{"formula": "La2O(CN2)2", "sg": "C2/c, No. 15", "case": "(100) facet, outermost layer N, subsurface C, from the bulk band edges", "xc": "r²SCAN", "ionisation energy [eV]": 6.73}
{"formula": "(NH4)2VOF4", "sg": "Pna21", "case": "(010) surface, ending in H over H (out of NH2), NH (out of NH2) and F, from the bulk band edges", "xc": "r²SCAN+U+rVV10", "ionisation energy [eV]": 4.38}
{"formula": "CsNiBr3", "sg": "P63/mmc, No. 194", "case": "(10-11) facet, outermost layer 0.5 Br (out of 2 Br), subsurface half a plane of Ni, 1.5 Br (out of 2 Br) and CsBr, from the bulk band edges", "xc": "r²SCAN+U+rVV10", "ionisation energy [eV]": 7.03}
{"formula": "2H-YCuO2", "sg": "P63/mmc, No. 194", "case": "(21-30) facet, outermost layer CuO2, subsurface 2 Y, from the bulk band edges", "xc": "HSE", "ionisation energy [eV]": 5.07}